| crystal | symmetry | system | expt. | method | remark | result |
|---|---|---|---|---|---|---|
| YIn₂GaN₄ (010) | #8 | t_film = 7.1 Å | - | HSE06@PBE | - | valence band maximum below the vacuum level 5.2 eV |
| Nb3SnS8 | - | sheet | - | GGA-PBEsol | - | electronic DOS in a window of about ±0.4 eV centered on the Fermi energy 0.465 states/eV per atom |
| LiInTe2 | P3m1 | (11-20) surface, 11.3 Å film | bulk LiInTe2 (tetragonal, I-42d): band gap 1.5 eV (direct) | HSE06 | - | computed minimum direct band gap 1.709 eV |
| Ga4Al3As7 | Cm | Be substituting for Al (site 2 of 3), 1 in 6 | - | GGA-PBE | - | a 17.64 Å; cell parameter along the b axis 4.047 Å; lattice parameter c 9.873 Å; average of the 4 shortest interatomic distances from the doping site 2.302 Å; lattice volume change on a per-atom basis -2.051 % |
| PbSnS₃ | - | freestanding sheet | - | SCAN | doubtful | valence band maximum below the vacuum level 6.7 eV |
| In₂GaN₂As (112̄0) | #156 | t_film = 3.6 Å | - | PBE+D3(BJ) | - | computed band gap Eg 1.6 eV |
| Pd₅AuAl₉ | #157 | two solute atoms far from each other | - | MS2 | doubtful: it includes the strain energy of another functional's geometry | pair interaction energy (negative = attractive) 0.064 eV |
| TaNb2N3 | P-6m2 | neutral Ta vacancy, 24-atom cell, from the pure elements | - | GGA-PBE | - | E_form 3.6 eV |